PBEsol on rescaled r2SCAN geometries predicts that a free-standing (110) slab, 2.95 nm thick, of RuAl (ruthenium aluminide) [Pm-3m] (thickness: 14 atomic layers, adsorbate: O (ordered, top side only), coverage: 7.9 atoms/nm²) (remark: this method missed its lab check on elements' work functions) has a work function (mean of the top and bottom faces) of 5.29 eV.
B3LYP-D4/C-PCM gives the fourth transition state in the aqueous cleavage of the Si-Si bond of SiH2(OH)-SiF3 (a cluster model of silicon) by HF2⁻ (3 further explicit waters, etchant at 1 mol/L, associative path; at this point: H transfer) a Si-Si distance (bond to the leaving group) of 4.483 Å and a magnitude of the imaginary frequency of 929 cm-1.
DD-RSH-CAM predicts that Ni_In in bixbyite indium(III) oxide (Wyckoff 8a site, 6-fold coordinated by O, mean neighbour distance 2.18 Å) (remark: this method missed its lab check) has a highest stable charge of 1 e and a lowest stable charge of -1 e.
transition-state theory on r2SCAN+rVV10 predicts that the reaction Mo(NMe2)4 → Mo(NMe2)3* + NMe2* (Mo(NMe2)4 = tetrakis(dimethylamido)molybdenum) at a full inhibitor layer of acetic acid (bound by AcOH → C2H3O* + O* + ½ H2; 3.9 per nm²) on clean molybdenum (110) surface (1.54 nm² surface unit cell, gas-phase pressure of 10 Pa) (remark: not checked against measurements; from a constrained structure, not a true saddle; the adsorbed precursor is ionized, so this holds only at about one per cell; the inhibitors move aside, over an unknown barrier; the product can fall back, so it assumes a further step that takes 1 s; the top may be a constrained point on the way into the layer; with estimated vibrations) has a log10 of the net rate per site in s⁻¹, ignoring competing reactions (150 °C) of -11.7, a log10 of the net rate per site in s⁻¹, ignoring competing reactions (250 °C) of -12.7 and a log10 of the net rate per site in s⁻¹, ignoring competing reactions (350 °C) of -13.4.
harmonic transition-state theory on rev-vdW-DF2 gives the reaction CH2NH2* → CHNH2* + H* on Si-terminated hexagonal MoSi2(10-11) (remark: this method missed its lab check on barriers) a log10 of the backward rate constant in s⁻¹ (300 °C, per site at unit coverages) of 7.5.
B3LYP-D4/C-PCM with 12 explicit outer waters gives Co(C2H4NO2)(H2O)4²⁺ (aq) (octahedral, singlet, ligand bound by 1 amine N and 1 carboxyl O; ligand, in any protonation state: glycinate) a mean bond length from Co to the ligand's carboxyl O of 1.878 Å, a mean bond length from Co to the ligand's amine N of 1.925 Å, a mean bond length from Co to water of 1.935 Å, a number of hydrogen bonds donated to the outer waters of 9 and a number of hydrogen bonds accepted from the outer waters of 2.
HSE06-D3//r2SCAN+rVV10 gives AlCl3 precursor or reactant on a fluorinated α-Al2O3(0001) surface with 15.3 bridging fluorine atoms per nm² (0.73 intact molecules per nm²) (remark: not checked against measurements; counts from the monomer, though the vapour can be largely dimers) an adsorption energy (negative if bound) of -0.53 eV.
r2SCAN on r2SCAN+rVV10 geometries gives one Ar atom in hydrogenated a-C containing 36 atom % H (C96H54 supercell) (lowest-energy interstitial site of one cell, centre 2.4 Å from the nearest pristine host atom, shortest contact with the host Ar···H 2.55 Å) (remark: not checked against measurements; the glass is a bond-switching model) a solution energy (from the free gas, negative if bound) of 0.21 eV.
r2SCAN-D4//ωB97X-D3(BJ) predicts that the gas-phase protolysis Ru(EtCp)2 + N2H4 → Ru(NH2NH)(EtCp) + EtCpH (EtCpH: 1-ethylcyclopentadiene) (remark: the same calculation in ωB97M-V missed its lab check on transition metals' reaction enthalpies) has a reaction enthalpy at 298 K of 216.0 kJ/mol.
r2SCAN ΔSCF on r2SCAN+rVV10 geometries predicts that a C atom (in a molecule with no bond to the surface; bonded to 3 H and N; one of 2 alike) of intact adsorbed HNMe2 on OH-terminated α-cristobalite SiO2(101) bearing 4.9 single Si–OH groups per square nanometer (surface coverage 0.61 nm⁻²) (remark: its lab check passed, but had no case like this) has a core-level C 1s binding energy (from the vacuum level of the adsorbate-free surface, calibrated to one measured line) of 291.32 eV.
r2SCAN+rVV10 gives free-standing monolayer 1H-MoS2 with a 21.8°, S-S-bonded 5-7 tilt boundary and one adsorbed Au atom (adatom at its binding site) (remark: the spin state depends on the k-mesh) a Hirshfeld moment of Au of 0.00 μB and a net spin moment of 3 μB.
r2SCAN-D4//ωB97X-D3(BJ) predicts that the gas-phase dissociative ionization e⁻ + SiHBr3 → SiBr3 + H⁺ + 2 e⁻ (remark: not checked against measurements) has a thermochemical threshold energy at 0 K of 17.12 eV.